Calculated properties

formula  symmetry  case  theory  remark  result
gas-phase reaction LaCp2(CF3) → LaCp2 + CF3  -  -  a collision-limit estimate on PBE0-D3(BJ)  not checked against measurements  log10(k∞,max/s⁻¹) at 200 °C -15.2; log10(k∞,max/s⁻¹) at 300 °C -9.2; log10(k∞,max/s⁻¹) at 400 °C -5.0
entrance-channel complex of the protolysis TaI5(g) + CH3CH(CH3)OH(g) → Ta(CH3CH(CH3)O)I4(g) + HI(g)  -  multiplicity = 1  ωB97X-D3(BJ)  -  S − S(separated reactants) at 298 K and 1 bar -168.6 J/(mol K); q_Hirshfeld (first reactant fragment) -0.21 e
Gd impurity replacing Hf at the 180° DW on (110) in the polar o-phase (Pca2_1) of Hf0.5Zr0.5O2  -  tetragonal order reversed, polar layers in registry, cation planes alternating along the c axis, q = -1 e, defect site (0, 0, 0) referred to the non-polar parent cell, 1 defect / 74 Å² of wall, O-through-cation-plane wall motion  HSE06 on r²SCAN+rVV10 geometries  not checked against measurements; depends on the cell's width; uncorrected for its images' field, which can attract the wall  overall migration barrier of the domain wall past the defect in the easier direction 0.377 eV; overall DW propagation barrier across the defect site (harder direction) 0.430 eV
amorphous In2O3  -  12 O atoms (those within 4 Å of the defect) at an O vacancy (charge 0; the missing O was bonded to 4 In; nearest metals In at 1.9 Å, In at 2.1 Å, In at 2.3 Å, In at 2.8 Å and In at 3.9 Å)  r2SCAN  not checked against measurements; a learned potential made the glass; the structure isn't a minimum in HSE06; it may ionize in a larger cell  average initial-state O 1s core-level binding energy shift relative to the same atoms in the defect-free structure -0.01 eV
gas-phase ligand-exchange reaction TiH2F2 + BH3 → TiH3F + BH2F  -  -  ωB97X-D3(BJ)  -  entropy of reaction at 298 K and 1 bar 9.0 J/(mol K); ΔZPE_rxn -1.6 kJ mol⁻¹
MgSiO3 with an amorphous structure  -  one Kr atom, at one cell's bottleneck, in a ring of 4 Mg, 3 Si and 7 O atoms, centred 1.56 Å from the nearest atom of the undisturbed glass, closest contact Kr to O 2.58 Å, at the transition state  r²SCAN+rVV10  a learned potential made the glass; bonds of the glass change; a lower path may be missing  net Bader charge of the krypton atom -0.02 e; largest single-atom displacement of the glass network 1.62 Å; strain energy of the glass network 2.57 eV
gaseous Ge(hmds)(OH)  -  name: (bis(trimethylsilyl)amido)(hydroxo)germanium  G0W0@ωB97X-D3(BJ)//ωB97X-D3(BJ)  not checked against measurements  negative of the energy of occupied level 20 relative to vacuum, counted from the highest, degenerate levels grouped 21.8 eV; negative of the energy of occupied level 21 relative to vacuum, counted from the highest, degenerate levels grouped 22.7 eV; negative of the energy of occupied level 22 relative to vacuum, counted from the highest, degenerate levels grouped 24.9 eV; negative of the energy of occupied level 23 relative to vacuum, counted from the highest, degenerate levels grouped 30.2 eV
2H-aluminum nitride  -  Os replacing Al, charge 0, spin 1/2, about Cs symmetry, nucleus: Al with 4 N at 1.88 to 1.90 Å, 3.15 Å from the atom with the most spin, mean of 2 alike  r²SCAN on HSE06 geometries  the isotropic part lacks core polarization  a_iso(²⁷Al) 19.0 MHz; ²⁷Al dipolar hyperfine coupling b (A_∥ = a_iso + 2b) 1.04 MHz
titanium monosilicide  Pnma, orthorhombic  Mg impurity, chemical-potential range limited by precipitation of the pure elements or by vacancies forming spontaneously, without other compounds as competing phases  optB86b-vdW on r²SCAN geometries  not checked against measurements  Ti-rich equilibrium activation enthalpy of interstitial diffusion, with its most stable site as the zero of energy 5.96 eV; Si-rich equilibrium activation enthalpy of interstitial diffusion, with its most stable site as the zero of energy 6.26 eV
amorphous InGaZnO4 surface carrying 6.9 × 10¹⁴ OH/cm²  -  band of the O-H stretch of weakly hydrogen-bonded OH bonded to Ga (one mode per cell) at the reacting site before the step O-H* + TiCl4 → O-TiCl3* + HCl, 1.2 nm² supercell  r²SCAN+rVV10  such values missed their lab check in r2SCAN+rVV10; one small patch, and a learned potential made the glass  harmonic frequency ω 3688 cm⁻¹; harmonic band position after H → D exchange 2685 cm⁻¹
rhodium interstitial in amorphous MgSiO3  -  q = +1, mean over supercells  r2SCAN  not checked against measurements; a learned potential made the glass; the glass settles at the lowest site, which raises the barrier  migration energy barrier to a distance of 10 Å, referenced to the lowest site 2.40 eV
α-cristobalite SiO2(101) with a single-silanol density of 4.9 nm⁻²  -  band of the Si-O stretch of OH bonded to Si (mixed with the motion of the slab's own bonds; bend of OH bonded to Si; the higher in wavenumber of 2 such; 2 modes per cell) at the reacting site after the step O-SiH2I* + H2O → O-SiH2(OH)* + HI (earlier: SiH2I2 binds at O-H and loses I as HI), 1.6 nm² supercell  r²SCAN+rVV10  not checked against measurements; the product may have lower forms  out-of-plane IR intensity per cell 130 km/mol
a single Nb adatom at an A step (with a square microfacet) of Co(0001)  -  -  r²SCAN+rVV10  -  relative energy of the lower-edge step site (terrace = 0) -0.644 eV
CH3C(O)CHC(CH2)O/PtSi(011) (b < a < c setting, Si-terminated) with 15.8 Si/nm² preadsorbed  -  1.58 nm² surface supercell  rev-vdW-DF2  the surface itself rearranges; the layer rearranges into a higher form than its reference, and a lower one may exist; the search may have missed a lower arrangement of the layer  shortest C-Si distance (adsorbate C, surface Si) 1.92 Å; shortest O-Si distance (adsorbate O, surface Si) 1.69 Å; longest carbon-carbon bond length in the adsorbate 1.56 Å; r_max(C–O), adsorbate-internal bonds 1.47 Å
amorphous In-Zn-O with In:Zn = 1:2  -  O atom (bonded to 1 In and 3 Zn; 3.26 Å from the defect) at an O vacancy (charge +2; the missing O was bonded to 2 In and 2 Zn; nearest metals In at 2.4 Å, In at 2.4 Å, Zn at 2.5 Å, Zn at 2.5 Å and Zn at 2.8 Å)  HSE06 on r²SCAN geometries  such values missed their lab check; a learned potential made the glass; includes a lasting rearrangement of the glass  C_Q(¹⁷O) 2.91 MHz
Ga-doped Si3Ge (P-4m2, 0.521% of Si sites substituted, 1.9×10²⁰ cm⁻³)  -  ordered (non-random) alloy, ordered array of neutral dopants, site adjacent to 2 Si and 2 Ge atoms, undoped-host r2SCAN cell, site point group C2v, SOC off  LAK on r²SCAN geometries  not checked against measurements; another form is close in energy, and other methods may prefer it  number of free holes per dopant atom 1
sapphire (aluminium oxide)  -  complex of Ga replacing Al and N replacing O, charge +4, C1 symmetry, local vibrational mode: the 2nd highest of 2, an asymmetric O-N-O stretch  r2SCAN  its lab check passed, but had no case like this  harmonic wavenumber shift Δν for ¹⁵N-for-¹⁴N substitution at the defect's nitrogen atom -13.8 cm⁻¹; Δω_harm (¹⁶O → ¹⁸O at an O site 1.39 Å from the defect N) -11.1 cm⁻¹
polar orthorhombic (Pca21) Hf0.5Zr0.5O2 with Sc on 12.5% of the cation sites and compensating vacancies on 3.12% of the O sites  -  (001) film at +2% biaxial strain, one quasi-random Hf14Zr14Sc4O62 cell, uniform polarization reversal with the polar and spacer layers swapping roles  r²SCAN+rVV10  this method missed its lab check; real films switch at far lower fields  intrinsic coercive field from the maximum slope of the switching path, forward 18.8 MV/cm; intrinsic coercive field from the maximum slope of the switching path, backward 12.7 MV/cm
vacuum-separated Hf0.5Zr0.5O2 (001) slab containing 2 cation planes and constructed from the tetragonal structure (space group P42/nmc)  -  indices defined for lattice constants 3.6, 3.6, 5.2 Å, hafnium and zirconium occupying alternate planes, double-sided adsorption with 2 H2O per side in a 26 Å² cell  PBEsol on r²SCAN+rVV10 geometries  the same calculation in r2SCAN+rVV10 missed its lab check; it may have no barrier to the lower form; only metastable  surface energy σ (mean of both faces, relative to the crystal and free H2O at 0 K) -0.11 J/m^2
O3 on the bare Ge(111) (2×2) adatom–rest-atom surface  -  molecular adsorbate, areal density 0.60 nm⁻²  rev-vdW-DF2//r²SCAN+rVV10  the same calculation in r2SCAN+rVV10 missed its lab check; at best metastable, as a reacted form is lower in r2SCAN+rVV10; a bond of the surface opens  adsorption energy, defined as E(adsorbate/surface) − E(surface) − E(free adsorbate) -2.45 eV
single Cu adatom on 1 ML pseudomorphic Cu/Pt(111)  -  -  PBEsol  the same calculation in r2SCAN+rVV10 missed its lab check on metal adatoms; the added element's arrangement is assumed  E_b of the adatom relative to the free atom (negative = bound) -3.264 eV
rutile TiO2  P42/mnm  Pd on Ti's site, charge -1, spin 1/2, about D2h symmetry, nucleus: Ti with 6 O at 1.87 to 2.00 Å, 3.58 Å from the atom with the most spin, mean of 4 alike  PBEsol on HSE06 geometries  -  atomic spin population (Voronoi partitioning) 0.045 electrons
pristine Ru(0001)  -  band of the C-C stretch of CH bonded to two C and Ru (mixed with the bend of CH bonded to two C and Ru; the higher in wavenumber of 2 such; one mode per cell) at the reacting site before the step C5H5* + H* → CpH (earlier: CpH dissociates at a bond to H), 1.0 nm² supercell  PBEsol  such values missed their lab check in r2SCAN+rVV10  harmonic frequency ω 1276 cm⁻¹
parallel bilayer of GaSe-type InS on SnSe2 midway between AbC AbbA and AbC BccB stacking  -  bottom-up stacking notation, uppercase anions, strained into a commensurate 1×1 cell  LDA  not checked against measurements  energy relative to AbC AbbA stacking 23.34 meV per unit cell; interlayer distance between facing atomic planes 2.974 Å; Δφ (electrostatic potential in vacuum, above minus below) 16.2 mV
amorphous Ga-Zn-O with Ga:Zn = 1:1  -  O atom (bonded to 1 Ga and 3 Zn; 2.82 Å from the defect) at an O vacancy holding one H (charge +1; as H on metal; the missing O was bonded to 2 Ga and 1 Zn; nearest metals Ga at 1.5 Å, Ga at 2.1 Å, Zn at 2.3 Å, Ga at 3.3 Å and Ga at 3.4 Å)  LAK on r²SCAN geometries  such values missed their lab check; a learned potential made the glass  C_Q(¹⁷O) -3.38 MHz
polar orthorhombic (Pca21) Hf0.5Zr0.5O2 with Sr on 6.25% of the cation sites and compensating vacancies on 3.12% of the O sites  -  (001) film at 0% biaxial strain, one quasi-random Hf15Zr15Sr2O62 cell, uniform polarization reversal with oxygen crossing the cation planes, through Pbcm  HSE06 on r²SCAN+rVV10 geometries  not checked against measurements  energy barrier for polarization reversal 155.7 meV per formula unit
cubic La2O3  Ia-3  interstitial Ar, with the pure elements as reservoirs  rev-vdW-DF2 with HSE06 band edges  a lower state may be missing; not checked against measurements  midgap formation energy 2.60 eV; preferred defect charge q with the electron chemical potential at mid-gap 0.00 e
BaF2 surface with (111) orientation  -  reaction Ba* + F* + SiCl4(g) → BaCl* + SiFCl3(g) at a top Ba atom (originally bonded to 7 F), surface unit cell of 1.48 nm²  ωB97M-V//r²SCAN+rVV10  not checked against measurements  reaction energy of ligand uptake -0.85 eV
a-HfO2 on a-InGaZnO4  -  O atom (bonded to 2 Ga at 1.84 to 1.88 Å and 1 In at 2.07 Å; 4.5 Å from the defect's centre; 4.3 Å into the amorphous InGaZnO4 from the other interface) at an O vacancy (charge +2; 6.5 Å into the amorphous InGaZnO4 from the interface) in a stack  HSE06 ΔSCF  atoms' shifts narrowly missed their lab check; one small model of the interface  O 1s chemical shift from the average binding energy in the bulk-like region of the amorphous InGaZnO4 in the absence of the defect 0.57 eV
first transition state in the aqueous cleavage of the Si-N bond of Si(CH3)(NH2)2-NHSiH3 (a cluster model of SiCN) by HF with HCl  -  3 further explicit waters, etchant at 1 mol/L, its parts already together, associative path; at this point: Si-F forms  ωB97M-V/SMD//B3LYP-D4  -  Si(central)–N(leaving) Wiberg index 0.92; intrinsic atomic orbital (IAO) charge on the Si center 1.70 e; net atomic charge of the leaving N from IAO population analysis -1.17 e; WBI of the forming Si–F bond 0.07
an N vacancy with added 2 H near the interface of pseudomorphic Al0.25Ga0.75N on GaN(0001)  -  1.6 Å into the GaN from interface 1, the Ga face, (0001), of GaN against Al0.25Ga0.75N  TASK  one site in one model; the passivant doesn't stay bonded at the defect; its depth differs with its charge; the same calculation in HSE06 missed its lab check  energy of the +3/+1 transition level relative to the valence-band edge of GaN 0.51 eV
aq. reaction producing Si(NH2)4 + SiF3(OH) from Si(NH2)3(NHSiF3) + H2O  -  1 M undissociated species in pure water, implicit solvent only  ωB97M-V/C-PCM//B3LYP-D4  checked against only a few measurements  change in Gibbs energy on reaction at 25 °C -25.3 kJ mol⁻¹